| Compound | Space group | System | Functional | Remark | Result |
|---|---|---|---|---|---|
| ZnCoIrZr | F-43m | manganese-for-iridium substitution, site fraction 1/8 | DFT (r2SCAN) | - | electron spin polarization in an energy window around EF -11.11 %; maximum local spin moment 3.520 μ_B |
| Ga3Pt4Sr2As | C222 | cobalt-for-platinum substitution (site 1 of 3), site fraction 1/12 | DFT-PBEsol | - | electron spin polarization in an energy window around EF -0.26 %; net spin magnetization integrated over the cell 0.849 μ_B; maximum local spin moment 0.843 μ_B |
| fluorite plutonium dioxide | - | neutral hydrogen interstitial defect, calculated in a cell of 24 atoms | DFT (r2SCAN) | doubtful | electron spin polarization in an energy window around EF 99.98 % |
| NiCo2Y3 | P4/mmm | (110)-oriented surface, film thickness 4.7 Å | hybrid DFT (HSE06) | - | electron spin polarization in an energy window around EF 4.30 %; maximum local spin moment 1.806 μ_B |
| In4IrSc5 | P4/mmm | - | hybrid DFT (HSE06) | - | electron spin polarization in an energy window around EF 6.39 %; maximum local spin moment 0.452 μ_B |
| Ru2CaBa3O9 | P-3m1 | iron-for-ruthenium substitution, x_Fe = 16.7% | DFT-PBEsol | doubtful: a missing or small moment may come from starting with too little spin, or none | electron spin polarization in an energy window around EF -3.31 % |
| Fe3O4 | Cmcm | Mo substituting for Fe (site 1 of 2), 1 in 18 | MGGAC | not the ground state | electron spin polarization in an energy window around EF -94.56 %; net spin magnetization integrated over the cell 78 μ_B; maximum local spin moment 4.093 μ_B |
| NiNa2KO2 | I4/mmm | iron-for-nickel substitution, site fraction 1/5 | DFT (r2SCAN) | doubtful: the cells may be in different spin or electronic states, so their differences needn't come from the stated change | electron spin polarization in an energy window around EF -98.94 %; maximum local spin moment 2.619 μ_B |